Computed values

hybrid DFT (HSE06) predicts that the (010) surface of MgCdHg3Te5 (Imm2) (9.2 Å film) has a CBM depth below vacuum of 4.0 eV.
DFT-PBEsol gives the (110) surface of Fr2ScInCl6 (Fm-3m) (15.4 Å film) a CBM depth below vacuum of 3.2 eV.